Simulation summary

compound; symmetry; case; method; remark; average relaxation-induced bond strain with respect to the ideal as-cut geometry [%]; maximum wire width measured from nucleus to nucleus [angstrom]
Cu2Al3; P-3m1; free-standing 1.16 nm diameter [2-1-10] nanowire, 30 atoms per repeat, as Al18Cu12; DFT (r2SCAN); magnetic here, unlike the bulk, perhaps spuriously; -0.4; 11.0
Mo3Si; #223; free-standing wire, 0.64 nm across and running along [110],, 15-atom Mo11Si4 repeat unit; DFT (r2SCAN); magnetic here, unlike the bulk, perhaps spuriously; -3.3; 5.2
Pt2Al3; #164; free-standing wire, 0.62 nm across and running along [0001],, 10-atom Al6Pt4 repeat unit; DFT (r2SCAN); -; -1.3; 4.8